- thermal atomic layer deposition of iridium on the Ir(111) surface from Ir(Me-amd)(CO)₂ and CH₃CH(CH₃)OH, doses: 10 Pa for 2 s then 100 Pa for 10 s, with 5 s purges, Me-amd: N,N'-dimethylacetamidinate: a mean-field microkinetic model on rev-vdW-DF2 (worse than guessing on published processes) (remark: this model missed its lab check; the model has no sink for the precursor's carbon, so any that stays limits growth; no growth of Ir, with solid C favoured; that may be false, as this functional puts deposition too far uphill) net Ir growth per cycle (100 °C) 0.019 atoms/nm²